Computed values

According to a mean-field microkinetic model on optB88-vdW//rev-vdW-DF2 (worse than guessing on published processes), thermal ALD of CoSi2 on Si-terminated CoSi2(111) from Co(EtCp)2, then SiCl4, then H2 (doses: 10 Pa for 2 s then 100 Pa for 10 s then 100 Pa for 10 s, with 5 s purges) (remark: this model missed its lab check; growth from the precursor alone may be false; the model has no sink for the precursor's carbon, so any that stays limits growth; unlimited, CVD-like growth from an endless supply of gas, off the film's composition, with solid C favoured; not yet steady) has a net Co growth per cycle (300 °C) of 0.18 atoms/nm² and a net Si growth per cycle (300 °C) of 0.0062 atoms/nm².